tetragonal P4mm BaTiO3(001) ferroelectric capacitor with Pt(001) electrodes under short-circuit boundary conditions, 21 cation planes thick, ending in TiO2, fcc Pt strained to fit the film, abrupt single-domain model, planes counted from the interface that the polarization points away from by r²SCAN+rVV10 (remark: not checked against measurements) -> plane-resolved DOS at E = EF in cation plane no. 19 0.27 per eV per cation, plane-resolved DOS at E = EF in cation plane no. 20 0.014 per eV per cation, plane-resolved DOS at E = EF in cation plane no. 21 0.18 per eV per cation
amorphous TiO2 with 4.1×10¹⁴ OH/cm², reaction O-H* + MoO2Cl2 → O-MoO2Cl* + HCl at a full inhibitor layer of butylphosphonic acid (bound by BuPO3H2 + OH* → PC4H10O3* + H2O; 3.4 per nm²), supercell area 1.46 nm², p_gas = 10 Pa by transition-state theory on rev-vdW-DF2//r²SCAN+rVV10 (remark: not checked against measurements; a higher saddle may lie on the way; an unconfirmed saddle; one patch of a glass that a learned potential made; with estimated vibrations) -> log10 of the first-order rate constant for reaction of the adsorbed species, in s⁻¹, at 400 °C -8.8
(2×1) Si(100) with H on every dimer atom, one each, plus 0.8 adsorbed HF per nm², reaction HF(g) → HF(surface, split or whole), surface area of 1.18 nm² per cell by r²SCAN+rVV10 (remark: this method missed its lab check on metals; a rebuilt layer, which a real surface needn't reach) -> integral reaction energy at this coverage, averaged from zero coverage -1.25 eV
an isolated pair of neutral Cr and Se atoms, lowest electronic state found, relative to the separate atoms by scalar-relativistic Hartree-Fock (remark: not checked against measurements) -> energy relative to the separated atoms at R = 1.2 Å 47.48 eV, energy relative to the separated atoms at R = 1.3 Å 31.53 eV, energy relative to the separated atoms at R = 1.4 Å 21.23 eV, energy relative to the separated atoms at R = 1.5 Å 14.16 eV, energy relative to the separated atoms at R = 1.6 Å 8.947 eV, energy relative to the separated atoms at R = 1.8 Å 3.074 eV
HfZrO4 [Pc], Cu on Hf's site, polar orthorhombic phase, Hf and Zr in alternate (001) planes, charge +2, spin 3/2, about C1 symmetry, nucleus: O with 1 Hf at 2.04 Å, 1 Zr at 2.15 Å and 1 O at 2.31 Å, 2.88 Å from the atom with the most spin by HSE (remark: a lower, rearranged state exists) -> isotropic part of the ¹⁷O hyperfine tensor -14.4 MHz, axial component of the ¹⁷O hyperfine tensor, (A∥ − A_iso)/2 -37.0 MHz, quadrupolar coupling constant χ of oxygen-17 -11.9 MHz, asymmetry parameter η 0.32, net spin within the atom's Voronoi cell 0.712 electrons, integrated s spin density inside the atomic PAW sphere 0.010 electrons
gas-phase dissociative ionization e⁻ + Te(vinyl)Cl → Te(vinyl) + Cl⁺ + 2 e⁻ by PBE0-D3(BJ)//ωB97X-D3(BJ) (remark: not checked against measurements) -> Eth (thermochemical, 0 K) 15.60 eV
AlH(N(CH3)2) adsorbed on Al-terminated γ-TiAl(110) by RPBE//rev-vdW-DF2 (remark: the same calculation in rev-vdW-DF2 missed its lab check) -> ΔE_form (ref. Al(s), CH4(g), NH3(g), H2(g)) 1.32 eV
lanthanum and cerium co-doped monoclinic Hf0.5Zr0.5O2 (P21/c) on 6.25% and 3.12% of cation sites respectively, with 1.56% of O sites vacant for charge compensation, cell and ions relaxed to zero stress, single Zr15Hf14La2CeO63 SQS cell by r²SCAN+rVV10 (remark: not checked against measurements) -> bulk modulus (Voigt–Reuss–Hill average) 160 GPa, G_VRH 90 GPa
(101) face of alpha-cristobalite SiO2 carrying 4.9 hydroxyls per square nanometre as single silanols, O atom (in C4H12NO3Si; bonded to H and O; donating an H bond to O) of the adsorbed product of the step O-SiMe2(NMe2)* + O3 → O-SiMe(NMe2)(CH2-OOOH)* (earlier: SiMe2(NMe2)2 binds at O-H and loses NMe2 as HNMe2), adsorbed at an areal density of 0.61/nm² by r²SCAN on r²SCAN+rVV10 geometries (remark: the product may have lower forms; less sure, as electrons probably drifted into a level that the hole pulls down) -> O Bader charge (core-hole state, incl. hole charge) -0.39 e, number of electrons gained by the adsorbate on core-hole formation from Bader analysis, which overestimates the charge transfer 0.08
hexagonal Nb5N6 [P63/mcm, no. 193], r2SCAN lattice parameters and atomic positions by HSE06 + Boltzmann transport with a constant mean free path (remark: the same calculation in r2SCAN missed its lab check; a component's sign depends on the scattering that is assumed) -> weak-field ordinary Hall coefficient at 295 K with the magnetic field along the a axis -7.20 ×10⁻¹⁰ m³/C, ordinary weak-field Hall coefficient at 295 K with the field along the c axis (negative for electron-like carriers) 4.76 ×10⁻¹⁰ m³/C, direction-averaged initial slope dρ_H/dB of the ordinary Hall resistivity at 295 K (negative if electron-like) -3.21 ×10⁻¹⁰ m³/C
SiH2F/Mo(110) by rev-vdW-DF2 -> q_ads (Bader) -0.62 e, adsorption-induced work function change at a coverage of one adsorbate per 1.12 nm² 0.20 eV, top harmonic vibrational frequency of the adsorbed species 1488 cm⁻¹
Hf0.5Zr0.5O2 (polar orthorhombic, Pca2_1) co-doped with La on 3.12% and Y on 3.12% of cation sites, with charge-compensating vacancies on 1.56% of the O sublattice, cell and ions relaxed to zero stress, single Hf15Zr15LaYO63 SQS cell by LDA -> mean static dielectric constant at fixed strain 23.2, static relative permittivity εr along the long axis a at constant strain 20.5, static dielectric tensor component ε22 at constant strain 24.6, static relative permittivity εr along the polar c-axis at constant strain 24.5
NH3 on θ-TaN(0001) capped by one full layer of NH standing in for the next N layer, coverage 1.12 × 10¹⁴ cm⁻², molecular state by vdW-DF2 (remark: not checked against measurements; an idealized termination) -> adsorbate binding energy Eb (more negative = stronger binding) -0.20 eV
amorphous Ga-Zn-O with Ga:Zn = 1:1, Zn atom (bonded to 4 O; to 5 O without the defect; 2.17 Å from the defect) at an O vacancy (charge +2; the missing O was bonded to 2 Ga and 1 Zn; nearest metals Ga at 1.9 Å, Ga at 2.0 Å, Zn at 2.2 Å, Zn at 3.1 Å and Ga at 3.2 Å) by r²SCAN (remark: such values missed their lab check; a learned potential made the glass) -> C_Q(⁶⁷Zn) 24.5 MHz, electric field gradient asymmetry parameter 0.62
reaction Ru(acac)2* → Ru(acac)* + acac* on Ru/Si-terminated CsCl-type RuSi(110), acac: acetylacetonate by RPBE//rev-vdW-DF2 (remark: the surface itself rearranges; DFT didn't follow the whole path) -> reaction barrier measured from the adsorbed reactant 0.86 eV
amorphous In-Zn-O with In:Zn = 1:3, O atom (bonded to 2 In and 2 Zn; 3.07 Å from the defect) at interstitial H (charge -1; as a hydroxyl; nearest metals Zn at 2.6 Å, In at 2.7 Å, In at 2.8 Å, Zn at 2.9 Å and Zn at 2.9 Å) by r²SCAN (remark: such values missed their lab check; a learned potential made the glass; it may ionize in a larger cell; metals trap two of the electrons, and in HSE06 such forms are almost never as stable as charge +1; the sign means little, as η is near 1) -> ¹⁷O quadrupole coupling constant (C_Q) 2.08 MHz, electric field gradient asymmetry parameter 0.92
Pb [Fm-3m] by r²SCAN (remark: not checked against measurements; the lattice has imaginary phonons at 295 K in one or more functionals) -> spin-summed Fermi surface area 37.4 Å⁻², vF (Fermi-surface average) 14.9 ×10⁵ m/s, g(EF), electronic density of states per atom at the Fermi level 0.495 states/(eV atom)
gas-phase reaction GeCl3(SH) → GeCl3 + SH by PBE0-D3(BJ) -> reactant Ge-S distance to the leaving group 2.184 Å, sum of Wiberg-Mayer bond orders to the leaving ligand 0.97, relaxed force constant (1/compliance constant) of the scissile bond 239 N/m, total Bader charge of the departing ligand in the reactant complex -0.30 e, electronic dissociation energy with fragments kept at their geometries in the reactant 309 kJ/mol
N_Ni in NiAl(110) (Al/Ni-terminated, site depth 4.2 Å), N displaced from the lattice site after relaxation by RPBE on rescaled rev-vdW-DF2 geometries (remark: the same calculation in rev-vdW-DF2 missed its lab check on pure metals) -> substitution energy of N for Ni (N referenced to gas-phase NH3 minus 3/2 H2, Ni to ferromagnetic bulk Ni) 2.66 eV
orthorhombic NiSi [Pnma, no. 62], self-supporting film (orientation (010), thickness 0.67 nm), thickness: 4 atomic layers, adsorbate: F (ordered, top side only), coverage: 3.5 atoms/nm² by r²SCAN -> vertical distance of fluorine above the slab's uppermost atom 1.48 Å, shortest F–Si adsorbate–substrate distance 1.62 Å
H⁺ release from C2H6O2 forming C2H5O2⁻ in aqueous medium, ligand, in any protonation state: ethylene glycol by ωB97M-V/SMD//B3LYP-D4 with no outer waters and a literature proton hydration energy (remark: this method missed its lab check; the method's mean absolute error on like measurements is 3.0 log units) -> acid dissociation constant (pKa) at 25 °C 22.2, standard free energy of reaction (ΔG°_r, 25 °C) 126.7 kJ/mol
a-InGaZnO4 obtained at a quenching rate of 270 K ps⁻¹, In atom (bonded to 5 O at 2.09 to 2.24 Å), pristine structure from quench run 3 by LAK on r²SCAN geometries (remark: such values missed their lab check, which had only other elements; a learned potential made the glass) -> ¹¹⁵In nuclear quadrupole coupling constant (C_Q) 291 MHz
clean (110) surface of tungsten, full inhibitor layer of trimethoxy(phenyl)silane (bound by SiPh(OMe)3 → SiC9H13O3* + ½ H2), 1.48 nm² supercell, coverage of 1.3 molecules/nm² by r²SCAN+rVV10 (remark: a molecule has in effect broken) -> vacuum level relative to the Fermi level, E_vac − EF 3.05 eV
gas-phase dissociative electron attachment e⁻ + nOctSH → CH3CH2CH2CH2CH2CH2CH2CHSH + H⁻, parent molecule: 1-octanethiol by PBE0-D3(BJ)//ωB97X-D3(BJ) (remark: not checked against measurements) -> Eth (thermochemical, 0 K) 3.21 eV
aqueous [In(HS)(H2O)5]²⁺, distorted octahedral, singlet; ligand, in any protonation state: sulfide by B3LYP-D4/C-PCM with no outer waters -> distance from the most positive H to its bonded O atom 0.973 Å, zero-point vibrational energy 345.7 kJ/mol, In coordination number 6
amorphous multicomponent oxide with In, Ga and Zn cations in a mole ratio of 10:1:1, O atom (bonded to 4 In; 3.72 Å from the defect) at interstitial H (charge -1; as H on metal; nearest metals In at 1.9 Å, In at 2.0 Å, Ga at 2.8 Å, Ga at 3.0 Å and In at 3.1 Å) by LAK on r²SCAN geometries (remark: such values missed their lab check; a learned potential made the glass; usually not the lowest form at this charge) -> ¹⁷O quadrupole coupling constant (C_Q) -2.82 MHz
amorphous-phase Ga2O3, mean spectrum of 8 random O atoms, no defects, quench #1, broadening = 1 eV, energy calibrated to expt. ZnO peak by r²SCAN with a full core hole (remark: such values missed their lab check; a learned potential made the glass) -> X-ray absorption onset E_onset at the O K edge (0.25 Mb criterion) 532.99 eV, centroid energy of the O K-edge absorption spectrum between 528 and 548 eV 539.00 eV, O K-edge XANES peak energy (peak 1 of 2) 534.8 eV, hν at the 2nd of 2 O K-edge absorption maxima 538.0 eV
an O vacancy near the interface of SiO2 on Si0.5Ge0.5(001) strained to Si, 0.3 Å into the Si0.5Ge0.5 from interface 1 by HSE (remark: one site in one model; shallow levels aren't counted) -> sole stable charge state within the Si0.5Ge0.5 band gap 0.00 e
m-HfO2, As_O center, O site with Hf coordination number 3 and average bond distance 2.08 Å, supercell moment 0 μB for charge +7, 1 μB for charge +6 by HISS (remark: it has rearranged away from the named sites; one charge is never the lowest (negative U); an unsure charge correction; the carrier changes its orbital on the way; one vibration describes it poorly; such barriers missed their lab check, and real ones can be far lower) -> non-radiative electron-capture barrier by Marcus theory, starting from charge state +7 0.17 eV
Ni substituting for Si at the coincidence interface of Pnma NiSi(010) with two sheets of graphene, substituting for Si 3.4 Å from the interface plane, one antisite atom per 1.13 nm², matched at 4:21 surface cells, rotated by 12.6°, graphene strained by 2.4% and 1% by r²SCAN+rVV10 (remark: not checked against measurements; an idealized interface, with no sites tried inside the graphene) -> segregation energy E_seg (zero: solute substituting in bulk NiSi, negative: bound) -0.74 eV
disordered RuO2 layer on Ru(0001), with 3.8 OH per nm² (a model of ruthenium's native oxide) versus methylated amorphous SiO2 (a model of SiOCH), with 2.8 Si-CH3 and 1.4 OH per nm², initial uptake of tricarbonyl(trimethylenemethane)ruthenium after the inhibitor bis(dimethylamino)dimethylsilane (100 Pa; a layer with a one-molecule gap in each cell wherever it stays, which leaves SiOCH with none), precursor gas at 10 Pa by transition-state theory on r²SCAN+rVV10 (no better than guessing on published processes) (remark: this method missed its lab check on sticking probabilities; first steps on ideal surfaces, not a film's selectivity; one patch of a glass that a learned potential made; the slab may have a lower form; this approach missed its lab check on selectivity; uptake on SiOCH may be too low; uptake on oxidised Ru is rough) -> orders of magnitude in uptake-rate ratio, oxidized Ru over SiOCH, at 150 °C 4.7
gas-phase dissociative ionization e⁻ + Y(MeCp)3 → Y(MeCp)2⁺ + MeCp + 2 e⁻ by PBE0-D3(BJ)//ωB97X-D3(BJ) (remark: not checked against measurements) -> Eth (thermochemical, 0 K) 8.45 eV